We ran r2SCAN on a pair made of a N atom occupying a Se lattice site and the H interstitial in 2H-tungsten(IV) selenide in P6_3/mmc, no. 194 (2H polytype, at the measured lattice, charge 0, C3v symmetry, atom: the defect's N, with 1 H and 3 W as neighbours) and found that its highest single-atom vibrational wavenumber with all other atoms frozen is 1064 cm⁻¹, its Einstein-oscillator wavenumber ν̃_E for one atom vibrating along its second-stiffest axis in an otherwise rigid lattice is 574 cm⁻¹ and its Einstein wavenumber along the softest principal axis (all other atoms fixed) is 570 cm⁻¹. When Ca-Ti co-doped wurtzite AlN with 8.33% Ca and 8.33% Ti on the cation sites ((0001) growth plane, -1% biaxial strain, disorder represented by a single quasi-random Al40Ca4Ti4N48 supercell) is calculated with HSE06 on r²SCAN+rVV10 geometries (remark: this method missed its lab check), the calculated energy gap (counting any defect levels) is 3.0 eV. We ran rev-vdW-DF2 on an ordered monolayer of the phosphonic acid C8H19O3P (R-PO(OH)2 → RPO3* + H2, R = octyl) on bare Cu(100) (3.94 molecules per nm², 1 per cell) (remark: this kind of calculation missed its lab check; such changes were mostly too negative) and found that its work function change upon coating is -0.10 eV. When an O atom (bonded to 2 Ga and 1 Zn; 1.68 Å from the defect) at interstitial H (charge -1; as a hydroxyl; nearest metals Zn at 2.6 Å, Ga at 2.7 Å, In at 2.7 Å, Zn at 2.8 Å and Ga at 2.8 Å) in a-InGaZnO4 is calculated with r2SCAN (remark: not checked against measurements; a learned potential made the glass; metals trap two of the electrons, and in HSE06 such forms are almost never as stable as charge +1; without the cell's charged background, about 0.2 eV higher per unit of positive charge; with the core hole its sign may differ), the initial-state chemical shift of the O 1s binding energy from its mean in the defect-free film is 0.24 eV and the initial-state chemical shift of the O 1s XPS binding energy from the same atom's defect-free value is 0.26 eV. We ran PBEsol ΔSCF on r²SCAN+rVV10 geometries on a surface N atom (bonded to H and Si, and to Si of the adsorbate; 0.3 Å below the adsorbate-free surface's top heavy atom) beside reacted SiHMe3 (split into C3H9Si (on N) and H (on Si)) on a-Si3N4 surface at coverages of 4.3 nm⁻² for NH2 and 4.3 nm⁻² for NH (0.86 nm⁻² coverage) (remark: its lab check passed, but had no case like this; one small patch, and a learned potential made the glass; the surface is metastable, as it has a lower form; other products may be lower) and found that its nitrogen 1s ionisation energy referred to the adsorbate-free surface's vacuum level after calibration against a single measured line is 401.54 eV and its N 1s relative binding energy (substrate line set to zero) is 0.37 eV. We ran r²SCAN+rVV10//rev-vdW-DF2 on the reaction NHNH* → 2 NH* on N-terminated ε-TaN(10-11) (remark: not checked against measurements) and found that its reaction energy with each species adsorbed separately is -2.06 eV. When randomly distributed substitutional Si on Pt sites in platinum monosilicide in Pnma, no. 62 (concentration 6% on the platinum sublattice, 3.0 per 100 sites overall) is calculated with PBEsol (remark: the perfect host distorts too; part may come from the host's own distortion; many defects may have changed form on relaxing), the rms displacement u_rms of atoms from their lattice sites is 0.15 angstrom and the largest principal strain against the perfect crystal at equal volume (in any cell, uncertain by up to 2 points) is 1.0 %. We ran r²SCAN + Boltzmann transport with a constant mean free path on ReZrSi in P-62m, no. 189 (r²SCAN geometry) (remark: not checked against measurements) and found that its transverse ordinary magnetoresistance Δρ/ρ_0 (three-axis mean, B × mean free path = 100 T·nm) is 1.3 %, its transverse ordinary magnetoresistance Δρ/ρ_0 (three-axis mean, B × mean free path = 1000 T·nm) is 31 %, its orbital LMR at B × MFP = 100 T nm (mean of three axes) is 0.62 % and its orbital LMR at B × MFP = 1000 T nm (mean of three axes) is 8.3 %. We ran HSE06-D3(BJ)//r²SCAN+rVV10 on the reaction HfH3* + Cl* + H2(g) → HfH4* + HCl(g) at a top Hf atom (originally bonded to 4 O and 3 Cl) on chlorinated monoclinic HfO2(-111), with 9.2 Cl per nm² (1.31 nm² cell) (remark: not checked against measurements; includes the strain of a crowded layer; may include a rearrangement of the surface) and found that its energy of reaction for ligand uptake is 1.81 eV. When the reaction IrCl(CO)3(g) + 1/2 Zn(C2H5)2(g) → Ir(s) + 1/2 ZnCl2(g) + 1/2 C2H4(g) + 1/2 C2H6(g) + 3 CO(g) is calculated with r²SCAN+rVV10//rev-vdW-DF2 (remark: this method missed its lab check, putting depositions too far uphill), the electronic reaction energy ΔE_r is 1.26 eV, the reaction free energy at 200 °C with each gas at 1 bar is -0.82 eV, the reaction free energy at 300 °C with each gas at 1 bar is -1.21 eV and the reaction free energy at 400 °C with each gas at 1 bar is -1.60 eV. We ran r2SCAN on an In atom (bonded to 6 O at 2.08 to 2.33 Å) in In-Ga-Zn oxide (amorphous, 4:1:1 metal atomic ratio) (pristine structure from quench run 1) (remark: such values missed their lab check, which had only other elements; a learned potential made the glass) and found that its quadrupole coupling constant C_Q of ¹¹⁵In is -187 MHz and its quadrupole asymmetry parameter η is 0.57. We ran RPBE on rescaled r²SCAN geometries on a freestanding (110) thin film (t = 0.45 nm) of moly disilicide in I4/mmm, no. 139 (number of atomic layers: 2, T: 300 K, transport axis: [1-1-1]) (remark: not checked against measurements) and found that its ballistic-limit G/W is 4.38 G₀/nm, its ballistic conductance per unit area is 0.742 ×10¹⁵ S/m², its ballistic conductance per area normalized to the bulk value is 5.11 and its (σ/τ)/(σ/τ)_bulk at equal constant τ is 3.24. When gaseous ReBr2 (name: rhenium dibromide) is calculated with ωB97M-V//ωB97X-D3(BJ), the energy change on structural relaxation of the cation after vertical ionization is -0.53 eV and the change in anion energy upon geometry optimization from the neutral structure is -0.02 eV. We ran a mean-field microkinetic model on rev-vdW-DF2 (worse than guessing on published processes) on Mo-on-Mo(321) thermal ALD with a Mo(C5H5)(allyl)(CO)2 dose ahead of each N2H4 dose (doses: 10 Pa for 2 s then 100 Pa for 10 s, with 5 s purges) (remark: this model missed its lab check; every site acts as a step edge in the model; the precursor already loosens a ligand as it lands; the model has no sink for the precursor's carbon, so any that stays limits growth; saturation is unsure, as dense layers rebuild the surface; no growth of Mo, with solid C favoured; that may be false, as this functional puts deposition too far uphill) and found that its net growth per cycle of molybdenum at a deposition temperature of 100 °C is 0.00 atoms/nm² and its net growth per cycle of molybdenum at a deposition temperature of 200 °C is 0.00 atoms/nm². We ran r²SCAN+rVV10 on the etch step CH3F(g) → CH3 (on 1 O) + F (on 1 Ir) (CH3F breaking its C-F bond) on (110)-oriented IrO2 with a clean surface (simulation cell with a 1.20 nm² cross-section parallel to the surface) (remark: a structure isn't fully relaxed) and found that its interatomic F-C distance in the activated complex (bond cleaved by the reaction) is 2.15 angstrom and its lower bound on the imaginary frequency of the first-order saddle point is 432 cm⁻¹. We ran rev-vdW-DF2 on the reaction CH3CH(CH3)NC(CH3)NC(CH)CH3* → CH3CH(CH3)NC(CH3)N* + CH3CCH* on Co/Si-terminated CoSi(100) and found that its C-N bond length in the transition state (breaking bond) is 2.15 angstrom, its modulus of the imaginary harmonic frequency of the transition structure on a rigid slab is 295 cm⁻¹, its Bader charge on the adsorbate in the transition state (net) is -1.74 e and its ZPE correction to the forward barrier is -0.08 eV. When an O atom (bonded to 1 In and 3 Zn; 3.65 Å from the defect) at interstitial H (charge -1; as a hydroxyl; nearest metals Zn at 2.3 Å, Zn at 2.3 Å, Zn at 2.4 Å, Zn at 2.5 Å and Zn at 2.7 Å) in amorphous InZnO_x (In/Zn = 1/3) is calculated with r2SCAN (remark: not checked against measurements; a learned potential made the glass; it may ionize in a larger cell; metals trap two of the electrons, and in HSE06 such forms are almost never as stable as charge +1; includes a lasting rearrangement of the glass; without the cell's charged background, about 0.2 eV higher per unit of positive charge; with the core hole its sign may differ), the initial-state chemical shift of the O 1s binding energy from its mean in the defect-free film is 0.27 eV and the initial-state chemical shift of the O 1s XPS binding energy from the same atom's defect-free value is 0.08 eV. When cleavage of free AlFCl2⁺ into AlCl2 and F with the charge retained on the F fragment is calculated with ωB97M-V//ωB97X-D3(BJ) (remark: not checked against measurements), the 0 K dissociation energy is 12.40 eV. We ran RPBE + Boltzmann transport on MoP in P-6m2 (remark: the same calculation in r2SCAN missed its lab check) and found that its phonon-limited electrical resistivity along a at 295 K is 12.8 μΩ cm, its phonon-limited electrical resistivity along c at 295 K is 9.41 μΩ cm and its ρ_ph,avg at 295 K (average over directions) is 11.4 μΩ cm. When Ni vacancy diffusion in nickel monosilicide in Pnma, no. 62 (matrix self-diffusion, conventional cell with b < a < c) is calculated with r2SCAN, the defect relaxation volume in the ground state is -4.3 Å3 and the relaxation volume ΔV_rel at the transition state is -0.7 Å3. When MoOCl4 adsorbed on a full inhibitor layer of acetic acid (bound by AcOH + OH* → C2H3O2* + H2O; 3.4 per nm²), less one molecule per cell, on amorphous SiO2 with 4.1 OH/nm² (cell footprint 1.45 nm²) is calculated with rev-vdW-DF2//r²SCAN+rVV10 (remark: not checked against measurements; one patch of a glass that a learned potential made; the slab has a lower form), the molecular adsorption energy (negative if bound) is -0.80 eV. We ran ωB97M-V//ωB97X-D3(BJ) on gaseous CoCl2(PH3) (name: dichloro(phosphine)cobalt) and found that its proportion of Co 3d character in the extra electron's orbital in the optimised anion structure is 86 %, its proportion of Cl 3p character in the extra electron's orbital in the optimised anion structure is 5 %, its proportion of Co 4s character in the extra electron's orbital in the optimised anion structure is 4 % and its root-mean-square radius of the excess electron's orbital at the optimized anion geometry is 1.1 angstrom. When PH3 adsorbed on bare (100)-oriented Ge surface reconstructed into a p(2×2) pattern of tilted dimers (cell footprint 1.28 nm²) is calculated with transition-state theory on rev-vdW-DF2//r²SCAN+rVV10 (remark: this method missed its lab check on desorption), the Arrhenius E_des for intact molecular desorption at 250 °C is 0.70 eV, the base-10 logarithm of the rate constant for desorption of the intact molecule in s⁻¹ at 150 °C is 6.9, the base-10 logarithm of the rate constant for desorption of the intact molecule in s⁻¹ at 250 °C is 8.5, the base-10 logarithm of the rate constant for desorption of the intact molecule in s⁻¹ at 350 °C is 9.6 and the base-10 logarithm of the rate constant for desorption of the intact molecule in s⁻¹ at 450 °C is 10.4. When the gas-phase reaction TaCl4(NEt2) → TaCl3(NEt2) + Cl is calculated with a collision-limit estimate on PBE0-D3(BJ) (remark: not checked against measurements), the log₁₀ of the upper-bound high-pressure-limit rate coefficient in s⁻¹ at 200 °C is -22.6, the log₁₀ of the upper-bound high-pressure-limit rate coefficient in s⁻¹ at 300 °C is -15.7 and the log₁₀ of the upper-bound high-pressure-limit rate coefficient in s⁻¹ at 400 °C is -10.8. We ran ωB97M-V/SMD//B3LYP-D4 with 12 explicit outer waters on the association of the [Pb(H2O)6]²⁺ and C6H5O7³⁻ ions in water to form [Pb(C6H5O7)(H2O)2]⁻ with loss of 4 H2O (ligand, in any protonation state: citrate) (remark: this method missed its lab check; the method's mean absolute error on like measurements is 1.8 log units) and found that its base-10 logarithm of the binding constant K at 25 °C is 10.1 and its standard molar Gibbs energy of reaction at 25 °C is -57.5 kJ mol⁻¹. We ran B3LYP-D4/C-PCM on the first intermediate in the aqueous cleavage of the Si-C bond of Si(CH2SiH3)2F-CH2SiH3 (a cluster model of SiC or SiCO) by water (3 further explicit waters, in pure water, associative path; at this point: adduct) and found that its interatomic distance r(Si-C) for the bond to the departing group is 1.947 angstrom, its Si–O distance to the incoming group is 1.839 angstrom and its bond angle between the newly attached and departing groups is 88 °. We ran HSE06 on a Ga atom occupying a P lattice site in zinc-blende indium monophosphide in F-43m, no. 216 (M_tot = 1 μ_B at q = -1, M_tot = 0 μ_B at q = -2) (remark: such values missed their lab check) and found that its full width at half maximum of the emission band at 0 K for hole capture at charge -2 is 0.15 eV. When tetragonal (P42/nmc) HfO2 with Sn on 6.25% of the cation sites (clamped to the polar phase's (111) plane at 0% biaxial strain, in its own lowest orientation, one quasi-random Hf30Sn2O64 cell) is calculated with LDA (remark: not checked against measurements), the one third of the trace of the optical dielectric tensor is 5.17. When Ca-Sn co-doped wurtzite AlN with 8.33% Ca and 8.33% Sn on the cation sites (stress-free, Al40Ca4Sn4N48 SQS supercell, one configuration, monodomain) is calculated with r²SCAN+rVV10 (remark: not checked against measurements), the elastic modulus C11 is 339 GPa, the elastic modulus C12 is 131 GPa, the elastic modulus C13 is 110 GPa, the elastic modulus C33 is 316 GPa and the elastic modulus C44 is 99 GPa. When the reaction CH3CHNCH3* → CH3CNCH3* + H* on MnP-type RhSi(011) is calculated with non-spin-polarized r²SCAN+rVV10//rev-vdW-DF2 in VASP (remark: the same calculation in rev-vdW-DF2 missed its lab check; these minima needn't be the lowest), the forward activation energy from the local minimum immediately preceding the transition state is 0.331 eV and the E_TS − E(local minimum just after the TS) is 0.926 eV. When the exchange reaction SiHCl3(g) + Al(CH3)3(g) → SiCl3CH3(g) + AlH(CH3)2(g) is calculated with transition-state theory with Eckart tunneling on CCSD(T)//ωB97X-D3(BJ) (remark: not checked against measurements), the log10 of the high-pressure-limit rate constant (cm³ molecule⁻¹ s⁻¹) at 100 °C is -28.0, the log10 of the high-pressure-limit rate constant (cm³ molecule⁻¹ s⁻¹) at 200 °C is -25.3, the log10 of the high-pressure-limit rate constant (cm³ molecule⁻¹ s⁻¹) at 300 °C is -23.6 and the log10 of the high-pressure-limit rate constant (cm³ molecule⁻¹ s⁻¹) at 400 °C is -22.3. We ran ωB97M-V//ωB97X-D3(BJ) on the gas-phase dissociative ionization e⁻ + MoPhF5 → MoPhF4⁺ (rearranged) + F + 2 e⁻ (remark: not checked against measurements; a ground state's spin is unsure) and found that its thermodynamic threshold (T = 0 K) is 11.46 eV.